Calculated properties

Task: estimate the result of a mean-field microkinetic model on rev-vdW-DF2 (worse than guessing on published processes) for thermal ALD of HfSi on HfSi(210) with Si termination (lattice axes b < c < a), HfF₄ then SiHCl₃ then H₂ (doses: 10 Pa for 2 s then 100 Pa for 10 s then 100 Pa for 10 s, with 5 s purges) (remark: this model missed its lab check; some by-products' volatility is assumed; no growth of HfSi; that may be false, as this functional puts deposition too far uphill; not yet steady; growth may be false, as a reactant would probably just condense).
Answer: net Hf atom uptake per ALD cycle at 100 °C 0.00 atoms/nm² and net Si atom uptake per ALD cycle at 100 °C 0.0086 atoms/nm²

Task: estimate the optB88-vdW//rev-vdW-DF2 result for dissociation of adsorbed MoBr₄ into MoBr₃* and Br* on Si-terminated Mo₃Si(110) bearing 3.7 N(CH₃)₂ per nm² (A = 1.35 nm²) (remark: the same calculation in rev-vdW-DF2 missed its lab check on clean surfaces' barriers; the layer rearranges into a higher form than its reference, and a lower one may exist; the search may have missed a lower arrangement of the layer).
Answer: activation energy (Ea) relative to the adsorbed reactant state 0.23 eV and ΔEa,app (covered − clean), with gas-phase reference states 1.38 eV

Task: estimate the DFT-HSE06 result for a Si vacancy defect near the (001) Si/Al₂O₃ interface (8.6 Å into the Si from interface 2, the lower (001) face of Si against Al2O3, at a site bonded to 4 Si) (remark: one site in one model; this method missed its lab check).
Answer: isotropic 29Si hyperfine splitting constant of the atom bearing the most spin density, in the -3 charge state -408.8 MHz

Q: What does DFT-PBEsol give for an Ir_Ga center in ZB GaAs (electrically neutral) (remark: rough, as its electronic state depends on the k-points; the force constants are rough; sensitive to a small gap between the defect's levels)?
A: The Ir–As bond-stretching force constant (4 nearest As neighbours) is 9.8 eV/Å².

Task: estimate the RPBE//rev-vdW-DF2 result for C2H5 adsorbed on Mo(110) precovered with 1.7 PhEt per nm² (1.75 nm² cell, PhEt: ethylbenzene) (remark: the same calculation in rev-vdW-DF2 missed its lab check on clean surfaces; the search may have missed a lower arrangement of the layer; the clean surface's cell may differ in width).
Answer: weakening of adsorption relative to the clean surface (positive if weaker) 0.28 eV

Task: estimate the r2SCAN+rVV10 + harmonic transition-state theory on rescaled rev-vdW-DF2 geometries and vibrations result for inward diffusion of B at the stepped Rh(211) surface (1.4 B atoms/nm², from its most stable site up to 2.15 Å deep to that 2.15 to 4.3 Å deep) (remark: not checked against measurements; the slab may have a lower magnetic state).
Answer: rate constant at 200 °C expressed as log₁₀(k/s⁻¹) -12.0, rate constant at 300 °C expressed as log₁₀(k/s⁻¹) -7.6 and rate constant at 400 °C expressed as log₁₀(k/s⁻¹) -4.5

Q: What does LAK on r2SCAN geometries give for an O atom (bonded to 2 In and 2 Zn at 2.00 to 2.20 Å) in amorphous indium-zinc oxide (1:1 In:Zn) (pristine, quenched model 7) (remark: such values missed their lab check; a learned potential made the glass)?
A: The ¹⁷O quadrupolar coupling constant C_Q is -0.96 MHz.

Q: What does ωB97M-V/SMD//B3LYP-D4 give for Si–O bond scission in Si(GeH₃)₃-OH, a molecular model of SiGe, via acidic hydrolysis with H₃O⁺ in water (3 extra explicit H2O, [etchant] = 1 M, associative pathway) (remark: this method missed its lab check; probably too high, as the hydronium must stay beside the bond)?
A: The overall free-energy barrier ΔG‡ (25 °C, largest climb from the reactants or any earlier minimum) is 61.8 kJ mol⁻¹, the base-10 logarithm of the per-bond Eyring rate in s⁻¹ at 25 °C and an etchant concentration of 1 mol L⁻¹ is 2.0 and the log10 k_Eyring (second order, per bond, k in L mol⁻¹ s⁻¹, dilute limit, 25 °C) is 2.0.

Q: What does rev-vdW-DF2//PBE0-D3(BJ) give for the gas-phase reaction Ir2Cl6 → 2 IrCl3 (remark: not checked against measurements; an entropy counts only the lowest spin's states; a ground state's spin is unsure)?
A: The ΔH_diss(298 K) is 253.7 kJ mol⁻¹.

Task: estimate the DFT-r2SCAN result for an O atom (bonded to 1 In and 2 Ga; 3.71 Å from the defect) at interstitial H (charge +1; as a hydroxyl; nearest metals Ga at 2.4 Å, Ga at 2.4 Å, Zn at 2.4 Å, Ga at 2.8 Å and Zn at 3.1 Å) in amorphous oxide with a metal composition of In:Ga:Zn = 1:4:1 (remark: not checked against measurements; a learned potential made the glass; without the cell's charged background, about 0.2 eV higher per unit of positive charge; with the core hole its sign may differ).
Answer: initial-state ΔBE(O 1s) vs. the O mean in the defect-free film 0.54 eV and ΔEB(O 1s, initial state) with respect to the same site in the defect-free cell 0.39 eV

Task: estimate the DFT-r2SCAN result for Sn on Si's site next to interstitial C in diamond cubic Si [Fd-3m] (net spin 1 μB at charge +1 and 0 μB at charge 0) (remark: this method missed its lab check).
Answer: (+1/0) donor level above the valence band 0.13 eV and (+1/0) donor level below the conduction band 0.64 eV

Q: What does rev-vdW-DF2 give for the reaction Ti(N(CH3)2)2Cl2* + H* → Ti(N(CH3)2)Cl2* + HN(CH3)2* on Al-terminated Al3Ti(110) precovered with 17.1 H per nm² (1.4 nm² cell) (remark: this method missed its lab check on clean surfaces' barriers; the layer rearranges into a higher form than its reference, and a lower one may exist; the surface itself rearranges; the search may have missed a lower arrangement of the layer)?
A: The energy barrier measured from the isolated adsorbed reactants is 1.37 eV.

Q: What does DFT-r2SCAN give for N on O's site in ZrSiO4 [I41/amd] (net spin 0 μB at charge +1 and 1 μB at charge 0) (remark: one charge is never the lowest (negative U); the same atoms are lower as another defect; the spin is unsure; a lower electronic state was found; such energies were too low in their lab check)?
A: The Eem^vert (e⁻ capture, initial q = +1) is 0.44 eV and the vertical photoionization energy for hole emission from charge state +1 is 4.79 eV.

Q: What does DFT-r2SCAN give for the recoil ejection of WH from the surface of tungsten (110) (clean starting surface, added hydrogen coverage 7.1 nm⁻²) (WH with its shared ligands kicked outward normal to the surface, its W bonded to 10 surface W and 2 surface H atoms, its H atoms making 2 bonds to surface W, W 1.07 Å under the uppermost atom, 0.85 nm², 0 K)?
A: The mean Bader charge on the bonded H neighbors before the kick is -0.42 e and the mean Bader charge on the bonded W neighbors before the kick is 0.12 e.

Task: estimate the PBEsol ΔSCF on r2SCAN+rVV10 geometries result for a Cu atom (in C5H7CuO2; bonded to O, and to 3 Al of the surface) of the adsorbed product of the step Cu(acac)2 → Cu(acac)* + acac* on bare Al(111) slab (θ = 0.91 nm⁻²) (remark: its lab check passed, but had no case like this; its calibration, in a metal, may not carry over; the product may have lower forms; less sure for a transition metal in a compound).
Answer: EB(Cu 2p3/2) (EF = 0, calibrated to one experimental line) 933.00 eV

Task: estimate the rev-vdW-DF2 on r2SCAN+rVV10 geometries result for the reaction Si-O + HCl → Si-Cl + H-O of one molecule with one Si-O bond in standard-density a-SiO₂ network prepared by the bond-switch technique (minimum over the sampled bonds of this type) (remark: barely checked against measurements; the glass is a bond-switching model; probably about 0.2 eV too low, to judge by coupled cluster on molecules; the attacked bond doesn't fully break).
Answer: energy of the activated complex relative to the free gas and the bare glass 0.54 eV